First-principles data

[r2SCAN+rVV10] Sc2RhBr2 (P-3m1): width of the hyperbolic energy window = 0.00 eV, chroma = 4, CIELAB L* = 63, CIE a* = -3, CIE 1976 colour parameter b* = 2, minimum plasma energy over polarizations = 0.91 eV
[DFT (LDA)] BaPdPtZn2 (I4mm): formation enthalpy = -0.55 eV per atom
[DFT-r2SCAN] Rh₂FeGe (No. 139): largest local moment = 3.32 μB, magnetic polarization J = 0.89 T, Fermi-level spin polarization magnitude = 5 %, FM stabilisation energy against the most favourable competing order = 96 meV per magnetic atom; vs expt.: Rh2FeGe (L21 type, tetragonally distorted, I4/mmm): saturation moment per atom 0.547 μB (77 K, in 3 kOe field, may be unsaturated)
[DFT-r2SCAN] LaNi (No. 63): intrinsic (phonon-limited) resistivity along the easy transport direction at room temperature = 31.48 micro-ohm cm, maximum-to-minimum directional resistivity ratio = 2.63, phonon contribution to the resistivity at 77 K (Ziman formula, r2SCAN meta-GGA) = 9.62 micro-ohm cm, phonon-limited temperature coefficient of resistivity α (r2SCAN, 300 K) = 0.34 % per K, Drude momentum relaxation time at room temperature calculated with r²SCAN = 5.5 fs, plasma energy ħω_p (r2SCAN) = 4.52 eV
[r2SCAN, from the optical spectrum] YRh6Ge4 (P-6m2): intraband plasma frequency = 3.14 eV
[DFT-PBEsol] ScAlSi (No. 63): electron-phonon-coupling-weighted log-average phonon energy = 26.7 meV, λ⟨ω²⟩ = 245 meV²
[DFT-PBEsol] LiUO₂(BO₃) (No. 1) (remark: without LO-TO splitting): highest-frequency Γ mode without LO–TO splitting = 1317 cm^-1
[r2SCAN+rVV10] WO₃N₂H₄ (No. 154): net magnetic moment μ = 0.00 μB per atom
[r2SCAN+rVV10] CsAuS2 (P4/mbm): frequency of the softest optical mode at the Brillouin-zone center = 23 cm^-1, highest zone-centre vibrational frequency including the LO shift = 357 cm^-1
[Boltzmann equation in PET-MAD, on a structure that the potential relaxed and DFT didn't] Li₃Zn₂SbO₆ (No. 12), temperature: 300: MLIP-BTE average phonon linewidth normalized by frequency at room temperature = 8.2 %
[DFT-r2SCAN] Sc₂Ir₆C (No. 225): ⟨σ_abs⟩/V over the 700–1350 nm band for a small sphere in H₂O = 5.3 μm² per μm³, ⟨σ_abs⟩/V over the 400–700 nm band for a small sphere in H₂O = 7.8 μm² per μm³
[r2SCAN+rVV10, for the best-conducting or the mean polarisation] BaAg₂Bi₂ (No. 11) (remark: above a zero of ε1 at 1.65 eV that is too damped to count): ħω_p of the lowest plasmon (most conductive polarisation or polarisation average) = 10.66 eV